Calculated properties

[r²SCAN+D3(BJ)] AlSe (C2/m), two-dimensional (2D) nanosheet, 2 layers: average nearest-neighbor distance = 2.448 Å, geometric thickness (center to center of the outermost atoms) = 8.840 Å, mean spacing of neighbouring layers = 5.670 Å